At the LAK level, Sn on the Al site (Sn_Al) in AlB2P2As in Imm2 (on 1 of 5 sublattice sites) shows a calculated largest energy gap near the Fermi level of 0.599 eV and a calculated ε(lowest unoccupied) − ε(highest occupied) of 0.000 eV.
According to PET-OMAD-S (machine-learned potential), W2MoGe2Si4 in Fmm2 has an incompressibility of 201 GPa.